{"compound": "monoclinic LiRuF5", "space_group": "C2/c, monoclinic", "method": "DFT (r2SCAN)", "formation energy from the elements [eV per atom]": -2.3}
{"compound": "monoclinic YAg3Al", "space_group": "P21/m, monoclinic", "method": "DFT (r2SCAN)", "formation energy from the elements [eV per atom]": -0.2}
{"compound": "cubic Nb6AlTe", "space_group": "Pm-3, cubic", "method": "DFT (r2SCAN)", "formation energy from the elements [eV per atom]": -0.3}
{"compound": "triclinic Cu2NiSe4", "space_group": "P-1, triclinic", "method": "DFT (r2SCAN)", "formation energy from the elements [eV per atom]": -0.2}
{"compound": "In2AlF6", "space_group": "C2/m", "method": "DFT (r2SCAN)", "formation energy from the elements [eV per atom]": -3.0}
{"compound": "Ca3Cu2Br8", "space_group": "C2/m", "method": "r2SCAN+rVV10", "formation energy from the elements [eV per atom]": -1.7}
{"compound": "monoclinic (NH4)2MoO4", "space_group": "C2/m, monoclinic", "method": "r2SCAN+rVV10", "formation energy from the elements [eV per atom]": -1.0}
{"compound": "rhombohedral CoNiRhIr", "space_group": "R3m, rhombohedral", "method": "DFT (r2SCAN)", "formation energy from the elements [eV per atom]": 0.1}
{"compound": "tetragonal YTi2In4", "space_group": "I4/mmm, tetragonal", "method": "DFT (r2SCAN)", "formation energy from the elements [eV per atom]": -0.4}
{"compound": "orthorhombic BaPdCuAl5", "space_group": "Imm2, orthorhombic", "method": "DFT (r2SCAN)", "formation energy from the elements [eV per atom]": -0.5}
{"compound": "La3Mg2Pd2Si4", "space_group": "Immm", "method": "DFT (r2SCAN)", "formation energy from the elements [eV per atom]": -0.8}
{"compound": "orthorhombic RbMnScS3", "space_group": "Cmcm, orthorhombic", "method": "DFT (r2SCAN)", "formation energy from the elements [eV per atom]": -1.7}
{"compound": "SrF2", "space_group": "Pnma", "method": "DFT (r2SCAN)", "formation energy from the elements [eV per atom]": -4.2, "measured": "SrF2 (Fm-3m): formation enthalpy = -1216.3 kJ/mol (298 K)"}
{"compound": "stannite Cu2CoSnSe4", "method": "DFT (r2SCAN)", "formation energy from the elements [eV per atom]": -0.3}
{"compound": "monoclinic RbTiIBr4", "space_group": "C2/m, monoclinic", "method": "r2SCAN+rVV10", "formation energy from the elements [eV per atom]": -1.4}
{"compound": "V5Ge3", "space_group": "P63/mcm", "method": "DFT (r2SCAN)", "formation energy from the elements [eV per atom]": -0.4, "measured": "V5Ge3 (tetragonal, I4/mcm): formation enthalpy = -331.8 kJ/mol (298 K)"}
{"compound": "orthorhombic Ca2AuGa", "space_group": "Amm2, orthorhombic", "method": "DFT (r2SCAN)", "formation energy from the elements [eV per atom]": -0.6}
{"compound": "tetragonal Mg30NiVO32", "space_group": "P4/mmm, tetragonal", "method": "r2SCAN+U", "formation energy from the elements [eV per atom]": -3.0}
{"compound": "tetragonal ScNi9Al2", "space_group": "P4/mmm, tetragonal", "method": "DFT (r2SCAN)", "formation energy from the elements [eV per atom]": -0.4}
{"compound": "Hg2V2O7", "space_group": "Pnma", "method": "DFT (r2SCAN)", "formation energy from the elements [eV per atom]": -1.8}
{"compound": "monoclinic LiRa3IrO6", "space_group": "C2/c, monoclinic", "method": "DFT (r2SCAN)", "formation energy from the elements [eV per atom]": -2.1}
{"compound": "C19H18O2", "space_group": "Cc", "method": "r2SCAN+rVV10", "formation energy from the elements [eV per atom]": -0.1}
{"compound": "monoclinic Fr4Np3Si4O17", "space_group": "C2/m, monoclinic", "method": "r2SCAN+U", "formation energy from the elements [eV per atom]": -3.0}
{"compound": "PuB6", "space_group": "Pm-3m", "method": "DFT (r2SCAN)", "formation energy from the elements [eV per atom]": -0.5}
{"compound": "K3Re2NCl10", "space_group": "I4/mmm", "method": "r2SCAN+rVV10", "formation energy from the elements [eV per atom]": -1.5}
{"compound": "monoclinic Li2HoSbS4", "space_group": "P2/m, monoclinic", "method": "DFT (r2SCAN)", "formation energy from the elements [eV per atom]": -1.4}
{"compound": "monoclinic Rb2KVF6", "space_group": "C2/m, monoclinic", "method": "r2SCAN+U", "formation energy from the elements [eV per atom]": -3.2}
{"compound": "monoclinic K2CeBr4F2", "space_group": "C2/m, monoclinic", "method": "r2SCAN+rVV10", "formation energy from the elements [eV per atom]": -2.5}
{"compound": "La3GdN4", "space_group": "P1", "method": "DFT (r2SCAN)", "formation energy from the elements [eV per atom]": -1.6}
{"compound": "monoclinic VCrPt3", "space_group": "C2/c, monoclinic", "method": "DFT (r2SCAN)", "formation energy from the elements [eV per atom]": -0.5}
{"compound": "rhombohedral SnS2", "space_group": "R-3m, rhombohedral", "method": "r2SCAN+rVV10", "formation energy from the elements [eV per atom]": -0.5, "measured": "SnS2 (P-3m1): formation enthalpy = -153.6 kJ/mol (298 K)"}
{"compound": "monoclinic Mg2Ag3Ga2", "space_group": "C2/m, monoclinic", "method": "DFT (r2SCAN)", "formation energy from the elements [eV per atom]": -0.1}